DFT results

Formula & Symmetry & Functional & Result \\
\hline
monoclinic Na5AtBr4 & C2/m & r²SCAN+rVV10 & zz component of the At electric-field-gradient tensor in its principal axis system -11.5 ×10²¹ V/m²; (V_xx − V_yy)/V_zz at the At site 0.69 \\
tetragonal MgPt2Zn & P4/mmm & r2SCAN & zz component of the Mg electric-field-gradient tensor in its principal axis system -0.92 ×10²¹ V/m²; (V_xx − V_yy)/V_zz at the Mg site 0.00; unsigned quadrupole coupling constant (QCC) of Mg 4.41 MHz; Mg NQR frequency ν_NQR (highest line) 1.32 MHz; zz component of the Zn electric-field-gradient tensor in its principal axis system -1.64 ×10²¹ V/m²; (V_xx − V_yy)/V_zz at the Zn site 0.00 \\
hexagonal La2SiTe & P63/mmc & r²SCAN+rVV10 & zz component of the Te electric-field-gradient tensor in its principal axis system 0.90 ×10²¹ V/m²; (V_xx − V_yy)/V_zz at the Te site 0.00 \\
hexagonal K2Mn3V2O8(CO3) & P63/m & r²SCAN+U & zz component of the K electric-field-gradient tensor in its principal axis system -1.86 ×10²¹ V/m²; (V_xx − V_yy)/V_zz at the K site 0.00; unsigned quadrupole coupling constant (QCC) of K 2.72 MHz; K NQR frequency ν_NQR (highest line) 1.36 MHz; zz component of the V electric-field-gradient tensor in its principal axis system -0.74 ×10²¹ V/m²; (V_xx − V_yy)/V_zz at the V site 0.00 \\
rhombohedral KTl2VCl6 & R-3 & r²SCAN+U+rVV10 & zz component of the V electric-field-gradient tensor in its principal axis system 7.41 ×10²¹ V/m²; (V_xx − V_yy)/V_zz at the V site 0.00; unsigned quadrupole coupling constant (QCC) of V 9.31 MHz; V NQR frequency ν_NQR (highest line) 2.00 MHz; zz component of the Cl electric-field-gradient tensor in its principal axis system 7.66 ×10²¹ V/m²; (V_xx − V_yy)/V_zz at the Cl site 0.50 \\
YMgGa & P-62m & r2SCAN & zz component of the Y electric-field-gradient tensor in its principal axis system 6.26 ×10²¹ V/m²; (V_xx − V_yy)/V_zz at the Y site 0.89; zz component of the Mg electric-field-gradient tensor in its principal axis system -0.33 ×10²¹ V/m²; (V_xx − V_yy)/V_zz at the Mg site 0.86; unsigned quadrupole coupling constant (QCC) of Mg 1.60 MHz; Mg NQR frequency ν_NQR (highest line) 0.432 MHz \\
tetragonal La5CO4 & I4/m & r2SCAN & zz component of the C electric-field-gradient tensor in its principal axis system 0.55 ×10²¹ V/m²; (V_xx − V_yy)/V_zz at the C site 0.00; zz component of the O electric-field-gradient tensor in its principal axis system 0.39 ×10²¹ V/m²; (V_xx − V_yy)/V_zz at the O site 0.61; unsigned quadrupole coupling constant (QCC) of O 0.241 MHz; O NQR frequency ν_NQR (highest line) 0.068 MHz \\
rhombohedral Ti2NbNi2Zn2 & R-3m & r2SCAN & zz component of the Ti electric-field-gradient tensor in its principal axis system 5.09 ×10²¹ V/m²; (V_xx − V_yy)/V_zz at the Ti site 0.00; unsigned quadrupole coupling constant (QCC) of Ti 30.4 MHz; Ti NQR frequency ν_NQR (highest line) 6.51 MHz; zz component of the Nb electric-field-gradient tensor in its principal axis system -6.40 ×10²¹ V/m²; (V_xx − V_yy)/V_zz at the Nb site 0.00 \\
tetragonal La5Pd2In19 & P4/mmm & r2SCAN & zz component of the Pd electric-field-gradient tensor in its principal axis system -1.71 ×10²¹ V/m²; (V_xx − V_yy)/V_zz at the Pd site 0.00; unsigned quadrupole coupling constant (QCC) of Pd 27.3 MHz; Pd NQR frequency ν_NQR (highest line) 8.20 MHz \\
tetragonal BaIrIn3 & I4mm & r2SCAN & zz component of the Ba electric-field-gradient tensor in its principal axis system 6.97 ×10²¹ V/m²; (V_xx − V_yy)/V_zz at the Ba site 0.00; unsigned quadrupole coupling constant (QCC) of Ba 39.8 MHz; Ba NQR frequency ν_NQR (highest line) 19.9 MHz \\
tetragonal LaYInGa & P4mm & r2SCAN & zz component of the In electric-field-gradient tensor in its principal axis system -0.86 ×10²¹ V/m²; (V_xx − V_yy)/V_zz at the In site 0.00; unsigned quadrupole coupling constant (QCC) of In 16.1 MHz; In NQR frequency ν_NQR (highest line) 2.69 MHz; zz component of the Ga electric-field-gradient tensor in its principal axis system 0.11 ×10²¹ V/m²; (V_xx − V_yy)/V_zz at the Ga site 0.00 \\
trigonal KMgAsI6 & P312 & r²SCAN+rVV10 & zz component of the K electric-field-gradient tensor in its principal axis system -0.58 ×10²¹ V/m²; (V_xx − V_yy)/V_zz at the K site 0.00; unsigned quadrupole coupling constant (QCC) of K 0.845 MHz; K NQR frequency ν_NQR (highest line) 0.422 MHz; zz component of the Mg electric-field-gradient tensor in its principal axis system 0.012 ×10²¹ V/m²; (V_xx − V_yy)/V_zz at the Mg site 0.00 \\